Computed values

rhombohedral PtAu$_3$ in R-3m; WC; density of electronic states g(E) within roughly 0.4 eV on either side of the Fermi level: 0.396 states/eV per atom
TaTiSi in P4/nbm, 2 + 2 superlattice; DFT (r2SCAN); density of electronic states g(E) within roughly 0.4 eV on either side of the Fermi level: 0.547 states/eV per atom
rock-salt mercury(II) selenide; DFT (r2SCAN); density of electronic states g(E) within roughly 0.4 eV on either side of the Fermi level: 0.445 states/eV per atom
OsRuAl4 in P21/c, 2 + 2 superlattice; DFT (r2SCAN) (remark: doubtful: differences from other cells or methods may come from unequal k-meshes, smearings or other settings); density of electronic states g(E) within roughly 0.4 eV on either side of the Fermi level: 0.354 states/eV per atom
tetragonal Ti$_4$CrMoCo$_2$ in P4/mmm, 1 + 1 superlattice; DFT-PBEsol; density of electronic states g(E) within roughly 0.4 eV on either side of the Fermi level: 0.978 states/eV per atom; degree of spin polarisation around E$_F$: -1.18 %; maximum atom-resolved spin moment: 0.256 μB
orthorhombic ZrTaSiGe$_3$ in Pmm2, 2 + 2 superlattice; HISS; density of electronic states g(E) within roughly 0.4 eV on either side of the Fermi level: 0.349 states/eV per atom
cubic Ni$_6$MnBi in Fm-3m, 1 + 1 superlattice; DFT-PBEsol; density of electronic states g(E) within roughly 0.4 eV on either side of the Fermi level: 0.928 states/eV per atom; degree of spin polarisation around E$_F$: 6.35 %; maximum atom-resolved spin moment: 3.446 μB
orthorhombic SrLaRh in Cmcm; hybrid DFT (HSE06); density of electronic states g(E) within roughly 0.4 eV on either side of the Fermi level: 0.613 states/eV per atom